Within ωB97X-D3(BJ), the reactant complex of the gas-phase ligand exchange Pt(acac)2 + Al(CH3)2Cl → Pt(acac)Cl + Al(acac)(CH3)2 (singlet; acac: acetylacetonate) is found to have a r(Al–O) for the bond made in the reaction of 1.98 Å and an Al-O MBO (bond formed on reaction) of 0.43.
Within r2SCAN+rVV10, the band of the Ir-Si stretch of Si bonded to three C and Ir (mixed with the skeletal bend at Si bonded to three C and Ir; one mode per cell) at the reacting site after the step SiHMe3 → SiMe3* + H* on bare Ir(111) (1.0 nm² cell) (remark: the product may have lower forms) is found to have an avg. bond length (stretching bonds) of 2.422 Å, a Cartesian interatomic force constant along the bond of 5.2 eV/Å² and an assigned motion's contribution to the vibrational band of 49 %.
The complex formed by a nitrogen vacancy and a manganese dopant on a gallium site in wurtzite gallium mononitride (P6$_3$mc, #186) (charge -1, spin 2, about C1 symmetry, nucleus: Ga with 4 N at 1.92 to 1.96 Å, 5.36 Å from the atom with the most spin) was studied in DD-PBE0 on HSE06 geometries (remark: may be spin-contaminated; the isotropic part lacks core polarization), where its A$_{iso}$(⁶⁹Ga) equals -14.8 MHz and its Ga-69 dipolar hyperfine constant A$_{dip}$ (A∥ = A$_{iso}$ + 2A_dip) equals -0.43 MHz.
Within RPBE on r2SCAN geometries, vacancy-mediated zinc diffusion in molybdenum hemicarbide (Pbcn, #60) (on Mo's site, paired with a vacancy of Mo, axes a < c < b) (remark: not checked against measurements) is found to have a vacancy–solute binding energy, positive for attraction of 0.21 eV.
O interstitial near the amorphous HfO$_2$/amorphous InGaZnO$_4$ interface (4.5 Å into the amorphous InGaZnO4 from interface 2, bonded to 2 O at charge +2, bonded to 1 In + 2 Zn at charge -2) was studied in HSE06 (remark: one site in one model; a metastable level; the glass itself may hold the carrier; its depth differs with its charge; this method missed its lab check), where its ε(0/-1) − E$_{VBM}$, a-InGaZnO$_4$ equals 1.83 eV, its trap level (0/-1) below E$_C$ of a-InGaZnO$_4$ equals 0.79 eV, its ε(0/-1) − E$_{VBM}$, a-HfO$_2$ equals 1.28 eV and its trap level (0/-1) below E$_C$ of a-HfO$_2$ equals 4.27 eV.
a germanium dangling bond with two O back-bonds and one Ge back-bond near the GeO$_2$/Ge(001) interface (model no. 2) (1.1 Å into the amorphous GeO2 from interface 1, total charge 0, reaction: Ge• + HCl → Ge-Cl + H) was studied in r²SCAN (remark: one path at one site in one model; the released atom ends up bonded, not free; may include a change elsewhere in the stack; the start is hardly a minimum; only H's modes are counted, with one too many at the saddle; not checked against measurements), where its forward-barrier shift from zero-point motion with hydrogen equals -0.031 eV, its ΔE$_{ZPE}$‡ (forward, D) equals -0.022 eV, its ZPE(transition state) − ZPE(final state) for hydrogen equals -0.103 eV, its change in reverse barrier height due to zero-point energy, D case equals -0.073 eV, its reaction-energy shift from zero-point motion for ¹H equals 0.072 eV and its ΔZPE of reaction for D equals 0.051 eV.
Within rev-vdW-DF2, the band of the antisymmetric N-C stretch of CH3 bonded to N (mixed with the rock of CH3 bonded to N; the lower in wavenumber of 2 such; one mode per cell) at the reacting site after the step Hf(NMe2)4 → Hf(NMe2)3* + NMe2* on bare Al(111) (1.1 nm² cell) (remark: not checked against measurements; the product may have lower forms) is found to have a per-cell infrared absorption intensity for light polarized normal to the surface of 0.0 km/mol.
F trapped at a vacancy of C in TiC (Fm-3m) (F next to 6 Ti, including the vacancy's formation, F taken from HF with release of H2, removed C referred to the pure element) was studied in r2SCAN+rVV10 on rescaled r2SCAN geometries (remark: not checked against measurements), where its heat of solution without zero-point correction equals -1.01 eV and its energy of solution corrected for zero-point vibrations using r2SCAN frequencies equals -1.07 eV.
Within r2SCAN+rVV10, the reaction Ga-O + HBr → Ga-Br + H-O of one molecule with one Ga-O bond in Ga$_2$O$_3$ glass (at one 1.79 Å bond picked for a low transition state and for a low product, with the attacked Ga bonded to 4 O, and the leaving O to 2 Ga at an angle of 103° to the bond) (remark: a learned potential made the glass; other bonds change too; the molecule falls apart with no barrier; the attacked bond doesn't fully break) is found to have a ΔE$_{ZPE}$ for the reaction (starting from the free gas and the empty glass) of 0.16 eV.
the NiHCl + H → NiCl + H$_2$ reaction with all species adsorbed on Ni(111) was studied in rev-vdW-DF2 (remark: this method puts whole depositions too far uphill), where its reaction energy relative to isolated adsorbed species, without coadsorbate interactions equals 0.96 eV.
Within transition-state theory on PBEsol, a single Ti adatom at an A step (with a square microfacet) of Zr(0001) (remark: the same calculation in r2SCAN+rVV10 missed its lab check on barriers; functionals disagree on its spin) is found to have a per-path rate constant for hopping along the foot of the step at 25 °C of 720000 s⁻¹, a per-path rate constant for hopping along the foot of the step at 100 °C of 1.7e+07 s⁻¹, a per-path rate constant for hopping along the foot of the step at 250 °C of 5.9e+08 s⁻¹ and a per-path rate constant for hopping along the foot of the step at 400 °C of 4.3e+09 s⁻¹.
Within PBEsol, titanium(III) nitride (Fm$\bar{3}$m, #225) (in biaxial tension in (110), equal strains in the plane, free along its normal) (remark: past the first instability in r2SCAN) is found to have an average in-plane true stress at 8% biaxial strain of 37.4 GPa.
Within r2SCAN+rVV10//rev-vdW-DF2, the reaction Si3H8* → SiH3SiHSiH3* + H* on Ru/Si-terminated CsCl-type RuSi(110) precovered with 2.1 tmm per nm² (0.97 nm² cell, tmm: trimethylenemethane) (remark: the same calculation in rev-vdW-DF2 missed its lab check on clean surfaces' barriers; the surface itself rearranges; a bond is so stretched that an adsorbate may be little more than its pieces; the layer rearranges into a higher form than its reference, and a lower one may exist; the barrier may be far too high, as the path may not begin at the reactant's lowest pose) is found to have a reverse activation barrier from the separately adsorbed products of 0.95 eV.
Within RPBE//rev-vdW-DF2, loss of one H from SiHOC(CH$_3$)(CHC(CH$_3$)(O))* to form SiOC(CH$_3$)(CHC(CH$_3$)(O))* and H* on ruthenium (10$\bar{1}$1) (remark: not checked against measurements) is found to have a reaction energy relative to isolated adsorbed species, without coadsorbate interactions of -0.61 eV.
Pd on Zn's site in wurtzite ZnO (P63mc) (charge +2, spin 1, about C3v symmetry, nucleus: Pd with 5 O at 1.99 to 2.01 Å, part of the defect and with the most spin) was studied in HSE06, where its net spin within the atom's Voronoi cell equals 0.930 electrons, its spin-up minus spin-down s occupation in the atom's PAW sphere equals -0.006 electrons, its p contribution to the site's PAW-sphere spin magnetisation equals 0.026 electrons, its d-projected spin magnetization within the atom's PAW sphere equals 0.863 electrons and its f component of the site's PAW-sphere spin magnetisation equals 0.001 electrons.
a freestanding (0001)-oriented film of wurtzite AlN (P63mc, 7 cation layers thick) (2×2 cell, with 3 × (OH⁻ added on the positive face and H⁺ added on the negative face), doped with 1 Ga for Al per 33 Å² cell, dopants in the outermost cation layer at the polarization's negative face) was studied in r2SCAN on r2SCAN+rVV10 geometries (remark: not checked against measurements), where its solution energy (taking up wurtzite GaN and giving off wurtzite AlN) equals -0.033 eV per Ga.
Within r²SCAN, an O atom (bonded to 2 Ga and 1 Zn; 2.87 Å from the defect) at interstitial H (charge +1; as a hydroxyl; nearest metals Ga at 2.3 Å, Ga at 2.6 Å, In at 2.8 Å, Zn at 2.9 Å and In at 3.0 Å) in a-InGaZnO$_4$ (cooling rate 3 K/ps) (remark: such values missed their lab check; a learned potential made the glass; includes a lasting rearrangement of the glass; the sign means little, as η is near 1) is found to have a ¹⁷O quadrupolar coupling constant C_Q of 5.60 MHz and an electric-field-gradient (EFG) asymmetry η of 0.99.
Ru_i in amorphous TiSi$_2$O$_6$ (charge +1, Fermi level at mid-gap, mean over cells' lowest sites) was studied in r2SCAN+rVV10 on r2SCAN geometries (remark: not checked against measurements; a learned potential made the glass; charge or spin leaves the guest in some cells), where its E$_{sol}$ vs. bulk Ru equals 2.50 eV and its incorporation energy relative to an isolated Ru atom equals -4.17 eV.
the first saddle point along the reaction coordinate for Ge–O cleavage by HF$_2$⁻ in water (SiGe modeled as a Ge(SiH$_3$)$_3$-OH cluster) (3 further explicit waters, etchant at 1 mol/L, associative path; at this point: Ge-F forms and 2 H transfers) was studied in B3LYP-D4/C-PCM, where its length of the Ge–O bond to the leaving group equals 2.068 Å, its imaginary frequency magnitude equals 800 cm^-1, its interatomic distance r(Ge-F) for the developing bond equals 2.183 Å and its angle between the forming bond and the leaving-group bond equals 177 °.
Oxygen interstitial migration in Ti$_2$CN (I4$_1$/amd, #141) (at rest O takes a site of N and pushes that atom out, in the fastest direction, along [001], under 1 bar each of H2O and H2, as if the solution stayed dilute and no compound formed) was studied in RPBE + harmonic transition-state theory on rescaled r2SCAN geometries and vibrations (remark: not checked against measurements; the lowest interstitial has a host atom off its site, which may take a high barrier to reach; in the undisturbed crystal it would dissolve less, bind to vacancies much more strongly and perhaps move faster; reaching this path from the most stable site may cost more), where its log10 permeability in atoms/(m·s) at 100 °C equals -47.7, its log10 permeability in atoms/(m·s) at 400 °C equals -17.5 and its log10 permeability in atoms/(m·s) at 800 °C equals -3.4.
Within r2SCAN with semicore states, a Zn atom (bonded to 4 O at 1.93 to 2.02 Å) (the lower in coupling of 2 such) in non-crystalline In–Ga–Zn oxide with [In]:[Ga]:[Zn] = 3:2:1 (defect-free, quenched sample 7) (remark: such values missed their lab check; a learned potential made the glass) is found to have a ⁶⁷Zn quadrupole coupling constant (C_Q) of 19.6 MHz.
Within DD-RSH-CAM, a rhenium dopant on a zinc site in ordered Mg$_{0.25}$Zn$_{0.75}$Se (P$\bar{4}$3m, #215) (an ordered alloy) is found to have an emission bandwidth at 300 K for hole capture by a center of charge 0 of 0.39 eV.
Within r2SCAN with semicore states, a Zn atom (bonded to 4 O at 1.93 to 1.99 Å) in non-crystalline In–Ga–Zn oxide with [In]:[Ga]:[Zn] = 5:1:6 (defect-free, quenched sample 7) (remark: such values missed their lab check; a learned potential made the glass) is found to have a ⁶⁷Zn quadrupole coupling constant (C_Q) of -19.8 MHz.
Within r²SCAN, a Zn atom (bonded to 4 O; 3.87 Å from the defect) at an O vacancy holding one H (charge -1; as H on metal; the missing O was bonded to 2 In and 2 Zn; nearest metals Zn at 1.9 Å, In at 2.1 Å, Zn at 2.7 Å, In at 3.0 Å and Ga at 3.2 Å) in amorphous In-Ga-Zn oxide (In:Ga:Zn = 1:1:2) (remark: such values missed their lab check; a learned potential made the glass; metals trap two of the electrons, and in HSE06 such forms are almost never as stable as charge +1; the sign means little, as η is near 1) is found to have a ⁶⁷Zn quadrupole coupling constant (C_Q) of -10.7 MHz and an electric-field-gradient (EFG) asymmetry η of 0.99.
Bi on Al's site in α-Al2O3 (R-3c) (charge +1, spin 1/2, about C3 symmetry, nucleus: O with 4 Al at 1.83 to 2.00 Å, 4.2 Å from the atom with the most spin, mean of 3 alike) was studied in r2SCAN on HSE06 geometries, where its net spin within the atom's Voronoi cell equals 0.013 electrons.
the gas-phase dissociative ionization e⁻ + MnCp(CO)2(N2) → MnCp(CO)(N2)⁺ + CO + 2 e⁻ was studied in r2SCAN-D4//ωB97X-D3(BJ) (remark: a ground state's spin is unsure), where its thermochemical onset at 0 K equals 9.30 eV.
Within HSE06, a zinc vacancy in zincblende zinc monosulfide (net spin 0 μB at charge 0 and 1 μB at charge -1) (remark: one charge is never the lowest (negative U); from an extrapolated curve; such values missed their lab check) is found to have a relaxation energy in charge state 0, from the equilibrium geometry of charge state -1 of 1.51 eV.
Within HSE06 on r2SCAN geometries, a Zn atom (bonded to 5 O; to 4 O without the defect; 3.26 Å from the defect) at interstitial H (charge -1; as H on metal; nearest metals In at 1.8 Å, In at 2.3 Å, Ga at 2.4 Å, Ga at 2.7 Å and Ga at 3.1 Å) in non-crystalline In–Ga–Zn oxide with [In]:[Ga]:[Zn] = 1:3:2 (remark: such values missed their lab check; a learned potential made the glass; usually not the lowest form at this charge; includes a lasting rearrangement of the glass) is found to have a ⁶⁷Zn quadrupole coupling constant (C_Q) of 36.7 MHz.
Within HSE06 on r2SCAN geometries, C on As's site at the As core of the 90° Shockley partial in AlAs (F-43m) (Burgers vector 1/6⟨112⟩, line along ⟨110⟩, glide plane (111), core structure: glide set, with the double-period reconstruction, one defect per 16.1 Å of line) (remark: the same calculation in r2SCAN missed its lab check in Si; includes the potential of a charged line, which depends on the cell) is found to have a binding energy to the dislocation in charge state -1 (positive = attractive) of 0.98 eV.
Within harmonic transition-state theory on r2SCAN+rVV10//rev-vdW-DF2, RhCl(PF3)2* → Rh(PF3)2* + Cl* on Rh(211) already carrying 7.9 × 10¹⁴ CH3/cm² (1.78 nm² surface supercell) (remark: the same calculation in rev-vdW-DF2 missed its lab check on clean surfaces' barriers; the layer rearranges into a higher form than its reference, and a lower one may exist; a pose with a barely broken bond is lower; an adsorbed state may be short-lived; the barrier may be too high, as the path starts above the reactants' lowest state; the saddle has no imaginary mode on a rigid slab; the search may have missed a lower arrangement of the layer; the slab's lower magnetic state isn't used; may be too fast, as any rise to the separated fragments isn't counted) is found to have a log10 of the forward rate constant in s⁻¹ at 200 °C of 5.5, a log10 of the forward rate constant in s⁻¹ at 300 °C of 6.7 and a log10 of the forward rate constant in s⁻¹ at 400 °C of 7.6.
Within HSE06, B on O's site in B-Nb2O5 (C2/c) (on the 8f site with 2 Nb neighbours at a mean 1.94 Å, with the pure elements as reservoirs) (remark: a lower state may be missing; not checked against measurements) is found to have a charge-state +4 formation energy (E$_F$ at the VB maximum) of -9.81 eV.
Within r2SCAN+rVV10, the reaction O-Ni(iPr-amd)* + H2 → O-NiH* + HiPr-amd (co-reactant's ligand exchange; following O-H* + Ni(iPr-amd)2 → O-Ni(iPr-amd)* + HiPr-amd; the grafted Ni is bonded to one O and one OH of the surface; iPr-amd = N,N'-diisopropylacetamidinato) on α-cristobalite SiO2(101) with 4.9 single silanols per nm² (1.63 nm² cell) (remark: the reference surface isn't in its lowest form; the reference surface relaxed to a lower form) is found to have a zero-point energy correction to the reaction energy from the separated reactants to the separated products of 0.22 eV.